Simulation summary

crystal	symmetry	method	result
RbTlB2Cl8	P-3	r2SCAN+rVV10	mean Bader charge (Rb) 0.89 e; mean Bader charge (Tl) 0.82 e; mean Bader charge (B) 2.05 e; mean Bader charge (Cl) -0.72 e
Ba12GaSi3S20	Pm	r2SCAN+rVV10	mean Bader charge (Ba) 1.50 e; mean Bader charge (Ga) 1.26 e; mean Bader charge (Si) 2.72 e; mean Bader charge (S) -1.37 e
iridium indium antimonide (IrIn6Sb2)	P-62m	r2SCAN+rVV10	mean Bader charge (Ir) -1.37 e; mean Bader charge (In) 0.43 e; mean Bader charge (Sb) -0.60 e
magnesium gallium titanium oxide (MgGaTiO4)	P4_122	r2SCAN+U	mean Bader charge (Mg) 1.75 e; mean Bader charge (Ga) 1.92 e; mean Bader charge (Ti) 2.05 e; mean Bader charge (O) -1.43 e
Tl3BS3	P2_1/m	r2SCAN	mean Bader charge (Tl) 0.60 e; mean Bader charge (B) 1.74 e; mean Bader charge (S) -1.18 e
NaBi(CO3)2	Pmc21	r2SCAN	mean Bader charge (Na) 0.90 e; mean Bader charge (Bi) 2.12 e; mean Bader charge (C) 2.35 e; mean Bader charge (O) -1.29 e
calcium gadolinium ruthenium oxide (Ca2GdRuO6)	Pc	r2SCAN	mean Bader charge (Ca) 1.58 e; mean Bader charge (Gd) 2.15 e; mean Bader charge (Ru) 2.13 e; mean Bader charge (O) -1.24 e
strontium indium aluminum telluride (Sr2InAlTe5)	Cmc2_1	r2SCAN+rVV10	mean Bader charge (Sr) 1.49 e; mean Bader charge (In) 0.91 e; mean Bader charge (Al) 1.99 e; mean Bader charge (Te) -1.18 e
intermetallic Zr4AuGa3	Pmm2	r2SCAN	mean Bader charge (Zr) 1.45 e; mean Bader charge (Au) -1.96 e; mean Bader charge (Ga) -1.28 e
Ba2Sr4As3F2	I4/mmm	r2SCAN+rVV10	mean Bader charge (Ba) 1.26 e; mean Bader charge (Sr) 1.40 e; mean Bader charge (As) -2.10 e; mean Bader charge (F) -0.91 e
Zr4Nb2Ge3C3	C2/c	r2SCAN	mean Bader charge (Zr) 1.67 e; mean Bader charge (Nb) 1.33 e; mean Bader charge (Ge) -1.07 e; mean Bader charge (C) -2.05 e
intermetallic Rb2LiInBi2	Ibam	r2SCAN+rVV10	mean Bader charge (Rb) 0.72 e; mean Bader charge (Li) 0.87 e; mean Bader charge (In) 0.30 e; mean Bader charge (Bi) -1.30 e
intermetallic Zr2VMn3	R-3m	r2SCAN	mean Bader charge (Zr) 1.13 e; mean Bader charge (V) 0.02 e; mean Bader charge (Mn) -0.76 e
K2Ca4Si8O21	P-1	r2SCAN	mean Bader charge (K) 0.88 e; mean Bader charge (Ca) 1.65 e; mean Bader charge (Si) 3.32 e; mean Bader charge (O) -1.67 e
Y3Zr2Sb3	P63/mcm	r2SCAN+rVV10	mean Bader charge (Y) 1.28 e; mean Bader charge (Zr) 0.92 e; mean Bader charge (Sb) -1.88 e
intermetallic SrLaIn2	Pmmm	r2SCAN	mean Bader charge (Sr) 1.27 e; mean Bader charge (La) 1.16 e; mean Bader charge (In) -1.21 e
ZnMnCr4S8	F-43m	r2SCAN	mean Bader charge (Zn) 0.98 e; mean Bader charge (Mn) 1.24 e; mean Bader charge (Cr) 1.43 e; mean Bader charge (S) -0.99 e
intermetallic ScRh2In	P4/mmm	r2SCAN	mean Bader charge (Sc) 1.60 e; mean Bader charge (Rh) -1.01 e; mean Bader charge (In) 0.42 e
thallium magnesium fluoride (Tl2MgF4)	I4/mmm	r2SCAN	mean Bader charge (Tl) 0.86 e; mean Bader charge (Mg) 1.79 e; mean Bader charge (F) -0.88 e
cesium rubidium chloride (CsRb2Cl3)	P-3m1	r2SCAN+rVV10	mean Bader charge (Cs) 0.85 e; mean Bader charge (Rb) 0.85 e; mean Bader charge (Cl) -0.85 e
rubidium uranium neptunium oxide (Rb2U3NpO12)	C2/m	r2SCAN+U	mean Bader charge (Rb) 0.92 e; mean Bader charge (U) 2.99 e; mean Bader charge (Np) 2.75 e; mean Bader charge (O) -1.13 e
intermetallic RhCu2Sn4	R-3m	r2SCAN	mean Bader charge (Rh) -0.83 e; mean Bader charge (Cu) -0.25 e; mean Bader charge (Sn) 0.33 e
Ti3Se3S	P6_3/m	r2SCAN	mean Bader charge (Ti) 1.53 e; mean Bader charge (Se) -1.06 e; mean Bader charge (S) -1.41 e
ZrGe2O6	P-31m	r2SCAN	mean Bader charge (Zr) 2.78 e; mean Bader charge (Ge) 2.56 e; mean Bader charge (O) -1.32 e